r2SCAN meta-GGA gives ScAg2Au8 (#12) a mean Bader effective charge QB of Sc of 1.73 e, a mean Bader effective charge QB of Ag of 0.25 e and a mean Bader effective charge QB of Au of -0.28 e. r2SCAN+rVV10 predicts that K2LaPuSe4 (#10) has an average QTAIM atomic volume of K of 21.7 Å3, an average QTAIM atomic volume of La of 22.2 Å3, an average QTAIM atomic volume of Pu of 22.1 Å3 and an average QTAIM atomic volume of Se of 40.0 Å3. r2SCAN+rVV10 gives PbHoInBr6 (#163) an ab-plane hole mass of 1.1 m_e and a mh* along c of 15 m_e. r2SCAN meta-GGA predicts that La3ZrPd12 (P4/mmm) has a free-carrier plasma energy without interband screening of 3.79 eV, a lowest plasmon energy of 0.98 eV, a width Δ(ħω) of the transparency band above the plasmon of 0.00 eV, a solar absorptance of an opaque sample of 51 %, a visible light transmission (VLT) through a 10 nm film of 14 % and a spectral extent of optical hyperbolicity of 0.00 eV.